Q: What does transition-state theory on r2SCAN+rVV10 give for the etch step (*O)SiF3 + HF(g) + MeOH(g) → *OH + CH3OH(g) + SiF4(g) (HF breaking the last Si-O back bond, with MeOH as the proton's relay; once the site has reacted with 2 HF) on SiO2(101) surface in the α-cristobalite phase with a silanol number of 4.9 OH/nm² (single silanols) (1.63 nm² cell) (remark: this method missed its lab check on barriers; the products lie above the transition state; the saddle may be that of another motion)?
A: The log10(k/s⁻¹) for barrier crossing from the adsorbed state at 25 °C is 1.7, the log10(k/s⁻¹) for barrier crossing from the adsorbed state at 250 °C is 5.9 and the log10(k/s⁻¹) for barrier crossing from the adsorbed state at 600 °C is 8.1.